## tetragonal GaAgS2 [I4/mcm]
DFT (r2SCAN) results
cell parameter a: 7.258 Å
lattice parameter c: 6.110 Å
density: 4.989 g/cm^3
average nearest-neighbor distance: 2.398 Å
mean Ag–neighbor distance (6 nearest neighbors): 2.821 Å
observed: GaAgS2 (chalcopyrite, I-42d): density = 4.72 g/cm³ (X-ray)

## orthorhombic Cu2Au5Mn [Pbam]
DFT (r2SCAN) results
cell parameter a: 5.620 Å
cell parameter along the b axis: 11.26 Å
lattice parameter c: 4.003 Å

## Heusler AlCo2Nb [Fm-3m], Ni dopant on a Co site, 1 out of 16
DFT (PBEsol) results
cell parameter a: 5.896 Å
avg. dopant–NN distance (8 neighbors): 2.554 Å
relative change in volume per atom: 0.059 %

## pyrite-type SiN2, Ga dopant on a Si site, 1 out of 8
DFT (r2SCAN) results
cell parameter a: 4.484 Å
avg. dopant–NN distance (6 neighbors): 2.008 Å
relative change in volume per atom: 2.932 %

## LaScC [Pmmn]
DFT (r2SCAN) results
cell parameter a: 3.562 Å
cell parameter along the b axis: 4.623 Å
lattice parameter c: 8.500 Å

## Ba2SrSeO6 [Fm-3m], Br substituting for O, 1 in 24
DFT (r2SCAN) results
cell parameter a: 8.549 Å
mean separation between the doped site and its nearest neighbour (NN): 2.622 Å
relative change in volume per atom: 6.146 %

## rhombohedral SnSrO3 [R-3c], Sb dopant on a Sn site, 1 out of 8
DFT (r2SCAN) results
cell parameter a: 5.771 Å
lattice parameter c: 13.96 Å
avg. dopant–NN distance (6 neighbors): 2.019 Å
relative change in volume per atom: 1.196 %

## InGa2P3 [Pm]
DFT (r2SCAN) results
cell parameter a: 6.879 Å
cell parameter along the b axis: 3.954 Å
lattice parameter c: 9.708 Å